According to r²SCAN+rVV10, trigonal ScC3Bi4 (P3m1) has a density of 8.12 g/cm³, an energy above competing phases of 108 meV/atom and a states at Fermi level of 0.37 per eV per atom. According to rev-vdW-DF2, orthorhombic PdGeS3 (Pbam) has a density of 4.15 g/cm³ and an energy above competing phases of 7 meV/atom. Experiment gives PdGeS3 (monoclinic) a density of 4.298 g/cm³ (X-ray density). At the r2SCAN meta-GGA level, a WC-type VN(30-31) slab shows a surface energy of 3.3 J/m2. According to r²SCAN+D4, trigonal GaSbSe (P3m1) has a density of 5.47 g/cm³ and an energy above competing phases of 170 meV/atom. According to r2SCAN meta-GGA, monoclinic SrBS3 (C2/c) (non-spin-polarized) has a formation energy of -1.2 eV/atom. At the r²SCAN+rVV10 level, trigonal CuSbTeSe (P3m1) shows a magnetic moment of 0.0 μB/atom. At the HSE06 hybrid DFT level, tetragonal ordered ZnSe0.875S0.125 (P-42m) shows a magnetic moment of 0.0 μB/atom. According to r²SCAN+rVV10, YAu4P2F (C2/m) has a magnetic moment of 0.0 μB/atom. According to r²SCAN+U, monoclinic CaNiScO4 (P2_1/c) has a volume of 11 Å³/atom. At the r2SCAN meta-GGA level, HfTa3Sn4 (Fmmm) shows a calculated band gap of 0.0 eV. At the r2SCAN meta-GGA level, monoclinic Sr2LaAlO5 (P2_1/c) shows a volume of 15 Å³/atom. At the DFT (PBEsol) level, MnFeAl2 (I4/mmm) shows a shear modulus of 76 GPa and a Young's modulus of 197 GPa.